{"compound": "2H-tungsten diselenide", "space_group": "P63/mmc", "system": "P-Mo pair (P_Se–Mo_W), 2H polytype, lattice fixed to experiment, defect charge -1, point group Cs", "method": "PBEsol", "⟨d(P–W)⟩ over 2 W neighbors of the defect P [Å]": 2.438}